V_O in a-In-Ga-Zn-O (In:Ga:Zn = 2:3:1), 174-atom sample no. 2 by HISS + transition-state theory with r2SCAN prefactors (remark: a learned potential made the glass; not checked against measurements; corrected for the glass's own relaxation) -> log10 of the defect diffusivity in cm²/s, charge +2, 100 °C -31.7
interstitial H in amorphous SnO2, mean over samples by HSE06 + transition-state theory with r2SCAN prefactors (remark: a learned potential made the glass; the activation energy is too high, to judge by measurements on In-Ga-Zn oxides) -> log10 of the defect diffusion coefficient in cm²/s at 100 °C, with the Fermi level at the CBM and trapping at charge -1 -18.6, log10 of the defect diffusion coefficient in cm²/s at 200 °C, with the Fermi level at the CBM and trapping at charge -1 -15.0, log10 of the defect diffusion coefficient in cm²/s at 300 °C, with the Fermi level at the CBM and trapping at charge -1 -12.7, log10 of the defect diffusion coefficient in cm²/s at 400 °C, with the Fermi level at the CBM and trapping at charge -1 -11.1
interstitial H in non-crystalline In-Zn oxide of metal ratio In:Zn = 1:2, 156-atom sample no. 3 by HSE06 (relaxed in HSE06) + transition-state theory with r2SCAN prefactors (remark: a learned potential made the glass; the activation energy is too high, to judge by measurements) -> log10 of the defect diffusivity in cm²/s, charge +1, 100 °C -16.4, log10 of the defect diffusivity in cm²/s, charge +1, 200 °C -13.3, log10 of the defect diffusivity in cm²/s, charge +1, 300 °C -11.2, log10 of the defect diffusivity in cm²/s, charge +1, 400 °C -9.8
interstitial H in non-crystalline Ga-Zn oxide of metal ratio Ga:Zn = 1:2, 156-atom sample no. 6 by HISS + transition-state theory with r2SCAN prefactors (remark: a learned potential made the glass; the activation energy is too high, to judge by measurements) -> log10 of the defect diffusion coefficient in cm²/s at 300 °C, with the Fermi level at the CBM and trapping at charge -1 -14.8